DFT results

α-cristobalite SiO2(101) with 4.9 single silanols per nm², etch step (*O)3SiCl + HF(g) + H2O(g) → (*O)2SiClF + *OH + H2O(g) (HF breaking the Si-O back bond, with H2O as the proton's relay), 1.63 nm² cell; HSE06-D3(BJ)//r2SCAN+rVV10 (remark: not checked against measurements; a better way to the gas may need less); E_des of the gaseous product: 0.46 eV